DFT results

## Ti-N scission by OH⁻ at an oxidized Ti nitride surface (aqueous, cluster model TiF₃-NHTi(OH)₃), hydrolytic pathway, 1 M etchant, 3 added explicit waters
ωB97M-V/SMD//B3LYP-D4 results
remark: this method missed its lab check; rough, as its top isn't a saddle; the metal has fewer neighbors than in many solids, so may react far more easily than its film; the metal may hold too few waters; ωB97M-V's barriers on metals are below measured ones; forms with a further bridge, which can be much lower, were left out
effective activation Gibbs energy at 25 °C (maximum rise above the lowest preceding minimum, reactants included): 26.7 kJ/mol
log10(k_Eyring/s⁻¹) per bond at 25 °C with 1 mol/L etchant: 8.1